Formula & Symmetry & System & Functional & Remark & Result \\
\hline
gaseous Co(EtCp)H⁺ & - & triplet, rearranged, cation of: (ethylcyclopentadienyl)hydridocobalt & ωB97X-D3(BJ) & - & net atomic charge of cobalt in the Hirshfeld scheme 0.49 e; Hirshfeld spin on Co 1.94 \\
ZrHfO4 & No. 7 & Co-on-Hf substitution (Co_Hf), net magnetization 3 μB (q = -2), 2 μB (q = -3) & DFT-HSE06 & the host itself traps this carrier about as well & (−3/−2) CTL above the VBM 5.48 eV; (−3/−2) CTL below the CBM 0.14 eV \\
bare ruthenium(0001) & - & reaction Hf(NEtMe)4 → Hf(NEtMe)3* + NEtMe* (Hf(NEtMe)4 = tetrakis(ethylmethylamido)hafnium) at a full inhibitor layer of ethanol (bound by EtOH → C2H5O* + ½ H2; 5.7 per nm²), 1.57 nm² supercell & r2SCAN+rVV10 & not checked against measurements; an unconfirmed saddle; the inhibitors move aside, over an unknown barrier & transition-state level, with the zero of energy at the separated reactants 1.49 eV; E_TS − E_IS, with the adsorbed state as initial state (IS) 2.20 eV; shift of the transition-state energy by the inhibitor, inhibited less uninhibited surface, each at its best site 4.58 eV \\
2H-WSe2:Ta (P63/mmc, [Ta] = 5.0×10²⁰ cm⁻³, 3.12% of W sites) & - & bulk layered material, ordered neutral dopants, lattice constants fixed at pristine r2SCAN+rVV10 values, SOC neglected & LAK on r2SCAN+rVV10 geometries & the same calculation in HSE06 missed its lab check & computed dopant-induced band-gap change ΔE_g between host-derived band edges -0.035 eV \\
Si-terminated hexagonal MoSi2(10-11) with an adsorbed layer of OH & - & surface cell area 1.07 nm² & RPBE//rev-vdW-DF2 & not checked against measurements & average formation energy per adsorbate at a coverage of 0.9 nm⁻², relative to gas-phase H2O and H2 -0.69 eV; average formation energy per adsorbate at a coverage of 9.4 nm⁻², relative to gas-phase H2O and H2 -0.65 eV \\
CH2NC* dissociation into CH2* and CN* on Mo(110) & - & - & optB88-vdW//rev-vdW-DF2 & not checked against measurements & reaction energy relative to isolated adsorbed species, without coadsorbate interactions -1.15 eV \\
gas-phase reaction MgCl(NEtMe) → MgCl + NEtMe & - & - & PBE0-D3(BJ) & - & Mg-N bond length to the leaving ligand in the reactant 1.890 Å; summed Wiberg-Mayer bond order to the departing ligand 0.39; relaxed stretching force constant of the bond being broken 268 N/m; q_Bader(leaving ligand) in the reactant -0.82 e; unrelaxed electronic dissociation energy 277 kJ mol⁻¹ \\
clean (111) surface of aluminum & - & Cl atom (in Cl2MoO; bonded to Mo, and to Al of the surface) of the adsorbed product of the step MoO2Cl2 → MoOCl2* + O*, 0.91 nm⁻² coverage & r2SCAN+rVV10 & the product may have lower forms & bond length d(Cl-Mo) 2.55 Å; d(Cl–Al_surf) 2.40 Å; vertical offset Δz from the highest non-H atom of the pre-adsorption surface 2.5 Å \\
low-density amorphous structure of InGaZnO4 at 5.53 grams per cubic centimetre & - & O atom (bonded to 4 In; 3.56 Å from the defect) at interstitial H (charge -1; as a hydroxyl; nearest metals Zn at 2.4 Å, Ga at 2.4 Å, Ga at 2.5 Å, Ga at 2.6 Å and In at 2.7 Å) & HSE06 on r2SCAN geometries & such values missed their lab check; a learned potential made the glass; metals trap two of the electrons, and in HSE06 such forms are almost never as stable as charge +1; includes a lasting rearrangement of the glass & ¹⁷O QCC (C_Q) -1.60 MHz \\
WSi2 & No. 139 & cleavage along the (001) plane, C11b, Si termination on both faces, layer spacing 1.32 Å at the cleavage plane & DFT-r2SCAN & - & cohesive stress at a rigid separation of 0.15 Å 21.3 GPa; cohesive stress at a rigid separation of 0.3 Å 32.3 GPa; cohesive stress at a rigid separation of 0.45 Å 37.0 GPa; cohesive stress at a rigid separation of 0.6 Å 37.8 GPa; cohesive stress at a rigid separation of 0.8 Å 35.8 GPa; cohesive stress at a rigid separation of 1.05 Å 30.8 GPa \\
a-HfO2 with an OH site density of 6.7 sites/nm² & - & reaction MoO2Cl2 → MoO2Cl* + Cl* at a full inhibitor layer of 3-hexyne (bound by hexyne + H* → C6H11*; 2.5 per nm²), 1.19 nm² supercell & r2SCAN+rVV10 & not checked against measurements; from a constrained structure, not a true saddle; one patch of a glass that a learned potential made; the true top may be higher & transition-state level, with the zero of energy at the separated reactants -0.53 eV; shift of the transition-state energy by the inhibitor, inhibited less uninhibited surface, each at its best site 1.21 eV \\
isolated neutral Rb–Te atom pair & - & state: lowest found, energy reference: free atoms & scalar-relativistic LDA & not checked against measurements & pair potential V(r) at r = 2.2 Å 1.147 eV; pair potential V(r) at r = 2.4 Å -0.797 eV; pair potential V(r) at r = 2.6 Å -1.771 eV \\
WF6 adsorbed on amorphous Al2O3 with 7.2 F per nm² & - & coverage 0.90 per nm², intact & RPBE-D3//r2SCAN+rVV10 & not checked against measurements; one small patch, and a learned potential made the glass; the surface is metastable, as it has a lower form; a bond of the surface opens & energy of adsorption, negative when adsorption is favorable -1.31 eV \\
SiO2/strained-Si0.75Ge0.25(001) (in-plane lattice constant of Si) & - & O atom (bonded to 2 Si at 1.61 Å with an angle of 149°; 3.2 Å from the defect's centre; 0.8 Å into the amorphous SiO2 from the interface) at a Si dangling bond (backed by two Si and one Ge, a model of the Pb1 centre) (charge 0; spin moment 1 μB; 1.0 Å into the Si0.75Ge0.25 from the interface) in a stack & PBEsol ΔSCF on HSE06 geometries & atoms' shifts narrowly missed their lab check; one small model of the interface; the alloy is an ordered stand-in & initial-state contribution to the O 1s core-level shift relative to the mean line position inside defect-free amorphous SiO2 -0.01 eV; final-state shift ΔE_FS(O 1s) vs. the mean line inside a-SiO2 without the defect -0.70 eV \\
SiO2 in a low-density amorphous state & - & reaction Si-O + HF → Si-F + H-O of one molecule with one Si-O bond, representative scissile bond of 1.62 Å, attacked Si center 4-fold coordinated by O, departing O 2-fold by Si with a bond angle of 125° & r2SCAN+rVV10 & barely checked against measurements; the glass is a bond-switching model; probably about 0.2 eV too low, to judge by coupled cluster on molecules; the attacked bond doesn't fully break & E(TS) − E(free molecule) − E(empty glass) 0.91 eV; activation energy relative to the molecule's lowest-energy state next to the bond 1.07 eV \\
short-circuited SrRuO3/BaTiO3/SrRuO3 (001) capacitor with a tetragonal P4mm film and RuO2-terminated electrodes & - & ferroelectric thickness 17 cation layers, BaO terminal planes, -2% strain along both in-plane axes, cubic perovskite SrRuO3 contacts strained to match the film, ideally abrupt interfaces, one domain & PBEsol on r2SCAN+rVV10 geometries & not checked against measurements; sensitive to spin; carriers spilled into the film in r2SCAN+rVV10, so barriers and fields reflect a pinned band edge, not the interface & out-of-plane electric field in the film (negative when opposite to the polarization) -3.5 MV/cm \\
electron-impact fragmentation of Hf(O)H2 gas into a rearranged Hf(O)H⁺ cation and the atomic anion H⁻ & - & - & CCSD(T)//ωB97X-D3(BJ) & not checked against measurements & 0 K thermochemical limit for the reaction 9.72 eV \\
fluorinated wurtzite ZnO (10-10) surface with an F coverage of 11.9 nm⁻² & - & reaction Zn(SCH3)2* → Zn vacancy + Zn(SCH3)2(g) at a top Zn atom (originally bonded to 4 F and 1 O), 1.34 nm² surface cell & HSE06-D3(BJ)//r2SCAN+rVV10 & not checked against measurements; the surface is metastable, as it has a lower form & E_des(etch product) 3.24 eV \\
gas-phase dissociation TeMe(NCO)⁺ → Te(NCO)⁺ + CH3 & - & - & ωB97M-V//ωB97X-D3(BJ) & not checked against measurements & E_diss at 0 K 2.78 eV \\
amorphous Si3N4 surface with 4.3 NH2 nm⁻² and 4.3 NH nm⁻² & - & (benzene)(1,3-cyclohexadiene)ruthenium adsorbed on a full inhibitor layer of acetylacetone (enol) (bound by Hacac + NH2* → C5H7O2* + NH3; 3.4 per nm²), less one molecule per cell,, supercell area 1.16 nm², p_gas = 10 Pa & transition-state theory on rev-vdW-DF2//r2SCAN+rVV10 & not checked against measurements; one patch of a glass that a learned potential made; the slab has a lower form; with estimated vibrations & log10 of the fractional coverage of physisorbed or chemisorbed intact molecules in equilibrium with the gas at 250 °C, not counting reactions -9.5 \\
bare CoSi2(111) slab whose topmost trilayer is Si–Co–Si & - & surface Co atom (bonded to 7 Si, and to O of the adsorbate; 0.5 Å below the adsorbate-free surface's top heavy atom; one of 2 alike) beside intact adsorbed O3, 0.91 nm⁻² coverage & r2SCAN+rVV10 & at best metastable, as a reacted form is lower & shortest Co-Si bond distance 2.30 Å; longest Co–Si bond length 2.39 Å; length of the Co-O bond to the adsorbed species 2.01 Å \\
Co at the Σ5 (210)[001] symmetric tilt grain boundary in fcc Ir & - & substituting for Ir, 1.21 solute atoms per nm² & r2SCAN + Landauer transport & this method missed its lab check on pure metals' clean boundaries; what a magnetic solute adds depends strongly on the functional; may not be converged & segregation-induced change in GB specific resistance 0.062 fΩ m²; areal resistance 0.517 fΩ m²; average electron reflection coefficient 51.5 %; Landauer G/A 0.9955 ×10¹⁵ S/m² \\
atomic N adsorbed on TiN(111), with a full layer of O in the places of the next N & - & coverage 1.08 per nm² & RPBE & not checked against measurements; an idealized termination; a bond of the surface opens & energy of adsorption, negative when adsorption is favorable -2.40 eV; adsorption energy using one-half the total energy of free N2 as the zero 2.66 eV \\
interstitial H near the interface of amorphous HfO2 on amorphous InGaZnO4 & - & 5.6 Å into the amorphous HfO2 from interface 2, bonded to 1 O at charge +1, bonded to 2 Hf at charge -1 & DFT-r2SCAN & one site in one model; shallow levels aren't counted & charge state stable throughout the band gap of amorphous InGaZnO4 1 e \\
Si & No. 227 & ordered alloy formed by replacing 1 out of every 16 Si atoms with Ge, Si15Ge (F-43m), uncharged cell, pure shear stress on (111) along [11-2], other stresses zero & DFT-r2SCAN & - & deformation energy (35% strain in shear) 293.3 meV/atom; deformation energy (38.5% strain in shear) 335.6 meV/atom; deformation energy (42% strain in shear) 378.0 meV/atom; deformation energy (45.5% strain in shear) 418.7 meV/atom \\
tetragonal GeO2 & - & F–vacancy defect pair (F_O–V_Ge), charge -3, atom: O with 2 Ge at 1.75 to 1.76 Å, 2.0 Å from the defect & HSE06 ΔSCF on r2SCAN geometries & such values missed their lab check & O 1s core-level binding energy shift from the defect-free crystal -2.69 eV \\
isolated neutral Mo–Hf atom pair & - & state: lowest found, energy reference: free atoms & scalar-relativistic MP2 & not checked against measurements; lacks spin-orbit coupling, which matters here; less sure, as one determinant describes the pair poorly; far from CCSD(T), as second order isn't enough & pair potential V(r) at r = 1.8 Å -2.769 eV \\
amorphous MoO3 with 4.1 OH per nm² (a model of molybdenum's native oxide) & - & Mo(CO)6 adsorbed, 1.46 nm² cell & HSE06-D3(BJ)//r2SCAN+rVV10 & not checked against measurements; one patch of a glass that a learned potential made & energy of molecular adsorption, with negative values meaning bound -0.68 eV \\
surface step CH2* + O* → CH* + OH* on the (0001) face of cobalt & - & - & RPBE//rev-vdW-DF2 & not checked against measurements & reaction energy relative to isolated adsorbed species, without coadsorbate interactions -0.07 eV \\
bare copper(111) & - & reaction Ru(EtCp)(NC4H4) → Ru(EtCp)* + NC4H4* (Ru(EtCp)(NC4H4) = (ethylcyclopentadienyl)(pyrrolyl)ruthenium), 0.88 nm² supercell & rev-vdW-DF2//r2SCAN+rVV10 & not checked against measurements & final-state energy with products adsorbed, relative to reactants at infinite separation -0.68 eV \\
amorphous oxide with a metal composition of In:Ga:Zn = 3:2:1 & - & Ga atom (bonded to 4 O; 2.75 Å from the defect) at interstitial H (charge -1; as H on metal; nearest metals In at 1.9 Å, In at 2.0 Å, Ga at 2.8 Å, Ga at 3.0 Å and In at 3.5 Å) & HSE06 on r2SCAN geometries & such values missed their lab check; a learned potential made the glass; the structure isn't a minimum in HSE06; usually not the lowest form at this charge & ⁷¹Ga NMR quadrupolar coupling parameter C_Q 22.7 MHz \\
θ-CuAl2(001) slab with Al termination and an OH adsorbate layer & - & surface cell area 1.46 nm² & rev-vdW-DF2 & the surface itself rearranges & surface work function at 10.9 adsorbates/nm² 2.91 eV \\